Computed values

compound  space group  system  method  remark  result
TiGaB  P-6m2, hexagonal  -  DFT (PBEsol)  -  bulk elastic modulus 169 GPa
Na5AuO2Te  P4/mmm, tetragonal  -  r2SCAN+D3(BJ)  doubtful: it includes the strain energy of another functional's geometry  formation energy -1.23 eV atom⁻¹
TaWCr2  Fm-3m  -  DFT (PBEsol)  -  bulk elastic modulus 272 GPa
Ti2Nb2CN3  P4mm, tetragonal  -  OFR2  -  average DOS within approximately ±0.2 eV of the Fermi level 0.422 states/eV per atom
BaSr3S4  Cmmm  -  r2SCAN meta-GGA  -  calculated minimum direct energy gap 2.777 eV
ordered In0.75Al0.25As  R3m, rhombohedral  uniaxial strain ∥ [11-20]: +2.4%, transverse dimensions constant  DFT (PBEsol)  without LO-TO splitting  maximum zone-center phonon frequency (no LO-TO splitting) 343 cm-1
GeBiTe3  R-3, rhombohedral  +3% [1-100] uniaxial strain  HSE06+D3(BJ)  without LO-TO splitting  maximum zone-center phonon frequency (no LO-TO splitting) 301 cm-1
MgAu2Sn  P4/mmm  -  r2SCAN meta-GGA  -  calculated band gap Eg 0.00 eV
ordered HgSn0.5Si0.5As2  I-4, tetragonal  (001)-plane biaxial strain: +1%  PET-MAD-S 1.6 (machine-learned potential)  -  energy relative to the unstrained structure 1.323 meV per atom; direction-averaged in-plane stress σip (positive for tension) 0.776 GPa
NbVAu8  Cmmm  -  PET-OMat-S (machine-learned potential)  -  wavenumber of the lowest-lying optical phonon at the Brillouin zone centre (negative if imaginary) 39.21 cm-1
ordered W1.5Mo1.5Al  Pmm2, orthorhombic  -  r2SCAN meta-GGA  -  formation energy -0.17 eV atom⁻¹
Ti3PtN  Pm-3m, cubic  keeping the Cr3PtN lattice  r2SCAN meta-GGA  -  average DOS within approximately ±0.2 eV of the Fermi level 0.537 states/eV per atom
Ti5MoAu2  P-4m2, tetragonal  -  DFT (PBEsol)  -  electrical resistivity at 300 K 45.5 micro-ohm cm
CoNi2Ga  P4/mmm, tetragonal  uniaxial strain ∥ [001]: -3%, transverse dimensions constant  r2SCAN meta-GGA  without LO-TO splitting  maximum zone-center phonon frequency (no LO-TO splitting) 298 cm-1
tantalum phosphide  I41md, tetragonal  -3.6% [001] uniaxial strain  DFT-LDA  -  cell volume per atom 14.9 A^3/atom
Rh2Cu3  R-3m, rhombohedral  -  DFT-LDA  -  net magnetization 0.00 Bohr magnetons per atom
Cd6ZnS7  R3m, rhombohedral  -  Stillinger-Weber (force field)  -  cell volume per atom 24.0 A^3/atom
Ba3In3Ge2SbO14  P321  -  SevenNet-l3i5+D3(BJ) (machine-learned potential)  -  wavenumber of the lowest-lying optical phonon at the Brillouin zone centre (negative if imaginary) -59.02 cm-1
V2MoO8  Cmm2, orthorhombic  (001)-plane biaxial strain: -1%  CHGNet 0.3.0 (machine-learned potential)  -  energy relative to the unstrained structure 2.150 meV per atom; direction-averaged in-plane stress σip (positive for tension) -2.438 GPa
La2Ag2SiAl  P3m1, trigonal  -  BEEF-vdW  -  cell volume per atom 25.0 A^3/atom
MgCuZn2  P63/mmc  -  DFT (PBEsol)  -  cell volume per atom 15.2 A^3/atom
V3SnC2  P63/mmc, hexagonal  -  PET-MAD-S 1.6 (machine-learned potential)  -  C44 97.56 GPa; Hill-averaged Poisson ratio 0.244; longitudinal sound velocity vl (polycrystalline) 6.772 km s⁻¹; aggregate shear-wave velocity VS 3.943 km s⁻¹; Debye temperature from elastic constants 572.2 K
CaLaAgSe3  P21/m, monoclinic  -  PET-OMat-S (machine-learned potential)  -  bulk elastic modulus 46 GPa
Ga2AlPSb2  P3m1  -  MS-PBEl  -  cell volume per atom 26.6 A^3/atom